Simulation summary

With B3LYP-D4/C-PCM, we obtain for the intermediate formed in water when H2O2 oxidises the Si-Si bond of SiF3-SiH(SiH3)2 (cluster model of Si) (3 further explicit waters, etchant at 1 mol/L, multistep oxidation; at this point: adduct) a Si–Si distance to the leaving group of 2.357 Å, a Si-O bond length (entering group) of 1.801 Å and an angle between the newly formed bond and the leaving-group bond of 87 °.
Calculations on the first intermediate along the aqueous F⁻-mediated breaking of the Si-Si bond in Si(SiH3)(OH)2-SiH3 (model cluster for silicon) (1 further explicit water, etchant at 1 mol/L, associative path; at this point: adduct) with B3LYP-D4/C-PCM yield a Si–Si distance to the leaving group of 2.362 Å, a Si-F bond length (entering group) of 1.829 Å and an angle between the newly formed bond and the leaving-group bond of 87 °.